Computed values

HSE gives orthorhombic CaAlGaPo$_{4}$ (I222) a lowest optical phonon at the zone centre (negative if imaginary) of 33.81 cm⁻¹.
GGA-PBEsol gives MgPdTe (F-43m) a lowest optical phonon at the zone centre (negative if imaginary) of 118.1 cm⁻¹.